Simulation summary

Q: What does r2SCAN+rVV10 give for TlTmSnBr6 (space group P312)?
A: The V/N is 36.0 A^3/atom.

Task: estimate the r2SCAN+rVV10 result for Tl5Se2I (space group I4/mcm, #140).
Answer: bulk modulus B 25 GPa

Q: What does DFT (r2SCAN) give for Ba2Pd2Cu15 (space group R-3m)?
A: The unscreened Drude plasma frequency ħω_p is 3.89 eV, the minimum unscreened ħω_p over polarizations is 3.61 eV, the LSPR quality factor −ε′/ε″ (λ = 633 nm) is 0.50, the absorptance averaged over the solar spectrum in the opaque limit is 35 %, the daylight transmittance of a 10 nm film is 31 % and the bandwidth of hyperbolic dispersion is 0.00 eV.

Q: What does DFT (r2SCAN) give for HfPd3Pt4 (space group Immm, #71)?
A: The mean atoms-in-molecules (AIM) basin volume for Hf is 11.6 Å3, the mean atoms-in-molecules (AIM) basin volume for Pd is 15.0 Å3 and the mean atoms-in-molecules (AIM) basin volume for Pt is 16.9 Å3.

Task: estimate the DFT (r2SCAN) result for CsAg3Cd4F12 (space group Im-3, #204).
Answer: splitting of the top two valence bands 0.00 eV

Q: What does DFT (r2SCAN) give for Ba3HoRu2O9 (space group P63/mmc)?
A: The electron band mass is 9.50 m_e.

Task: estimate the DFT (r2SCAN) result for Sr6CuRu2O12 (space group C2/m, #12).
Answer: 44 component of the elastic stiffness tensor in Voigt notation 63.9 GPa, 55 component of the elastic stiffness tensor in Voigt notation 63.4 GPa, 66 component of the elastic stiffness tensor in Voigt notation 22.1 GPa, 15 component of the elastic stiffness tensor in Voigt notation -0.1 GPa, 25 component of the elastic stiffness tensor in Voigt notation 0.0 GPa and 35 component of the elastic stiffness tensor in Voigt notation 0.4 GPa

Q: What does DFT (r2SCAN) give for CaGe2F6 (space group C2/c, #15)?
A: The bandgap pressure coefficient αP is -238 meV/GPa, the theoretical V(dE_g/dV) is 0.88 eV and the K is 3.7 GPa.

Q: What does DFT (r2SCAN) give for potassium silver nitrate (space group P2_1/c, #14)?
A: The 46 component of the elastic stiffness tensor in Voigt notation is 0.1 GPa.

Q: What does r2SCAN+U give for KLuCoO3 (space group Cmcm, #63)?
A: The avg. Bader charge (K) is 0.86 e, the avg. Bader charge (Lu) is 2.14 e, the avg. Bader charge (Co) is 1.16 e and the avg. Bader charge (O) is -1.39 e.

Q: What does DFT (r2SCAN) give for Y2Bi2O7 (space group P2_1, #4)?
A: The V/N is 14.6 A^3/atom.

Q: What does DFT (r2SCAN) give for MgCu5 (space group Cmmm, #65)?
A: The mean atoms-in-molecules (AIM) basin volume for Mg is 5.1 Å3 and the mean atoms-in-molecules (AIM) basin volume for Cu is 13.9 Å3.